Calculated properties

formula & space group & system & theory & result & observed \\
\hline
Mg2Cd2Se3Te & P3m1 & - & DFT (PBE) & lattice constant a 4.405 angstrom; lattice parameter c 14.31 angstrom; ρ_calc 4.405 g cm⁻³; average nearest-neighbour interatomic distance 2.651 angstrom & - \\
trigonal Sn3Ge4C & P3m1, no. 156 & - & DFT (PBE) & lattice constant a 4.097 angstrom; lattice parameter c 13.67 angstrom; ρ_calc 5.503 g cm⁻³; average nearest-neighbour interatomic distance 2.415 angstrom; minimum first-shell distance around Ge 2.037 angstrom; largest Ge–ligand distance in the first coordination shell 2.696 angstrom & - \\
monoclinic NiAl4 & C2/m, no. 12 & pressure: 5 GPa & DFT (LDA) & lattice constant a 9.044 angstrom; cell parameter along the b axis 2.721 angstrom; lattice parameter c 6.530 angstrom; ρ_calc 4.080 g cm⁻³; average nearest-neighbour interatomic distance 2.495 angstrom; minimum first-shell distance around Ni 2.475 angstrom & - \\
trigonal AlB5N5P & P3m1, no. 156 & pressure: 8 GPa & PBE+D3(BJ) & lattice constant a 2.619 angstrom; lattice parameter c 16.79 angstrom; ρ_calc 3.031 g cm⁻³; average nearest-neighbour interatomic distance 1.603 angstrom; minimum first-shell distance around B 1.512 angstrom; largest B–ligand distance in the first coordination shell 1.798 angstrom & - \\
D022 niobium trialuminide & - & (001) plane strained biaxially by +1.5% & DFT (PBEsol) & lattice constant a 3.883 angstrom; lattice parameter c 8.526 angstrom; ρ_calc 4.491 g cm⁻³; average nearest-neighbour interatomic distance 2.746 angstrom; minimum first-shell distance around Al 2.746 angstrom; largest Al–ligand distance in the first coordination shell 2.883 angstrom & unstrained NbAl3 (DO22, I4/mmm): density 4.5 g/cm³ (approximate); unstrained NbAl3 (I4/mmm): a = 3.841, c = 8.641 Å \\
TaNb5N6 & Pmm2 & +2% uniaxial strain along [100] & DFT (PBE) & lattice constant a 3.012 angstrom; cell parameter along the b axis 8.622 angstrom; lattice parameter c 5.080 angstrom; ρ_calc 9.182 g cm⁻³; average nearest-neighbour interatomic distance 2.223 angstrom; minimum first-shell distance around Ta 2.215 angstrom & - \\
monoclinic SrCrSiO5 & C2/c, no. 15 & - & PBE+U & lattice constant a 6.728 angstrom; cell parameter along the b axis 8.953 angstrom; lattice parameter c 7.068 angstrom; β (conventional cell) 113.9 ° & - \\
monoclinic Hf3NbS8 & P2/m, no. 10 & +1.5% [010] uniaxial strain & r²SCAN+D3(BJ) & lattice constant a 6.154 angstrom; cell parameter along the b axis 3.603 angstrom; lattice parameter c 11.69 angstrom; ρ_calc 5.670 g cm⁻³; average nearest-neighbour interatomic distance 2.511 angstrom; minimum first-shell distance around Hf 2.519 angstrom & - \\
Ta2NbTiN4 & P3m1 & -0.5% biaxial strain in the (0001) plane & DFT (PBEsol) & lattice constant a 2.927 angstrom; lattice parameter c 21.77 angstrom; ρ_calc 11.49 g cm⁻³; average nearest-neighbour interatomic distance 2.161 angstrom; minimum first-shell distance around Ti 2.128 angstrom; largest Ti–ligand distance in the first coordination shell 2.147 angstrom & - \\
trigonal lanthanum lutetium oxide & P3m1, no. 156 & (0001) plane strained biaxially by +1% & DFT (PBE) & lattice constant a 3.823 angstrom; lattice parameter c 17.74 angstrom; ρ_calc 8.027 g cm⁻³; average nearest-neighbour interatomic distance 2.335 angstrom; minimum first-shell distance around O 2.174 angstrom; largest O–ligand distance in the first coordination shell 3.145 angstrom & - \\
monoclinic GeSiN2O & Cm, no. 8 & - & DFT (PBEsol) & lattice constant a 5.637 angstrom; cell parameter along the b axis 9.111 angstrom; lattice parameter c 4.994 angstrom; ρ_calc 3.748 g cm⁻³; average nearest-neighbour interatomic distance 1.712 angstrom; β (conventional cell) 90.50 ° & - \\
tetragonal Ba2HfZrO6 & P4/mmm, no. 123 & pressure: 4.5 GPa & DFT (PBEsol) & lattice constant a 4.129 angstrom; lattice parameter c 8.260 angstrom; ρ_calc 7.551 g cm⁻³; average nearest-neighbour interatomic distance 2.231 angstrom; minimum first-shell distance around Hf 2.051 angstrom; largest Hf–ligand distance in the first coordination shell 2.065 angstrom & - \\